Computed values

Compound	System	Theory	Remark	Oxygen-17 quadrupolar coupling C_Q [MHz]	Asymmetry η$_{Q}$ of the quadrupole coupling tensor
a-InGaZnO$_{4}$ (low density, 5.53 g/cc)	O atom (bonded to 1 In, 1 Ga and 1 Zn; 2.96 Å from the defect) at interstitial H (charge -1; as H on metal; nearest metals Zn at 1.6 Å, Ga at 2.0 Å, Zn at 3.0 Å, Zn at 3.1 Å and In at 3.2 Å)	r2SCAN	such values missed their lab check; a learned potential made the glass; usually not the lowest form at this charge	5.04	0.63